Computed values

When YNbGe (space group I4/mmm) is calculated with DFT-PBEsol, the density of states N(E) averaged over approximately EF ± 0.2 eV is 1.119 states/eV per atom.
When Ge1 Pt1 Ti1 (space group P4/nmm, tetragonal) (+2.25% (001) biaxial strain) is calculated with LDA (VWN), the density of states N(E) averaged over approximately EF ± 0.2 eV is 0.430 states/eV per atom.
We ran PBEsol+SOC on Cr1 Cu1 Pt6 (space group Fm-3m, cubic) and found that its density of states N(E) averaged over approximately EF ± 0.2 eV is 1.094 states/eV per atom, its max. atomic spin moment ms is 2.346 Bohr magnetons and its largest absolute orbital contribution to an atom's magnetic moment is 0.080 Bohr magnetons.
When LiTiSe2 (space group P-3m1) (at 4 GPa) is calculated with SCAN+rVV10, the density of states N(E) averaged over approximately EF ± 0.2 eV is 0.559 states/eV per atom and the mean magnitude of the group velocity on the Fermi surface is 3.511 10⁵ m/s.